According to r2SCAN molecular dynamics, the recoil ejection of Si from the surface of β-Si3N4(10-10), initially bare, with 2 N replaced by 3 O at 3.0 per nm² (kick along the outward normal to the Si atom, which has 1 Si-N and 3 Si-O bonds to the surface and lies 1.04 Å below the highest atom, 1.32 nm² cell at 0 K, one trajectory after a recoil of 22.08 eV) has a magnetisation integrated within the Si's atomic spheres at t = 4.48 fs of 0.00 μ_B, a magnetisation integrated within the Si's atomic spheres at t = 9.55 fs of 0.26 μ_B, a magnetisation integrated within the Si's atomic spheres at t = 14.19 fs of 0.15 μ_B, a magnetisation integrated within the Si's atomic spheres at t = 20.14 fs of 0.00 μ_B, a magnetisation integrated within the Si's atomic spheres at t = 26.73 fs of 0.01 μ_B and a magnetisation integrated within the Si's atomic spheres at t = 33.18 fs of 0.11 μ_B.
At the r2SCAN with HSE06 band edges level, a Ta interstitial (Ta_i) in magnesium aluminate spinel (remark: a lower state may be missing; spin-orbit coupling matters here, and is left out; less sure for a partly filled d or f shell; an unsure finite-size correction; the host's gap may be too narrow) shows a (5+/4+) thermodynamic transition level above the valence band edge of 2.69 eV, a (5+/4+) thermodynamic transition level below the conduction band edge of 4.49 eV, a (4+/3+) thermodynamic transition level above the valence band edge of 3.65 eV, a (4+/3+) thermodynamic transition level below the conduction band edge of 3.53 eV, a (3+/2+) thermodynamic transition level above the valence band edge of 4.88 eV and a (3+/2+) thermodynamic transition level below the conduction band edge of 2.30 eV.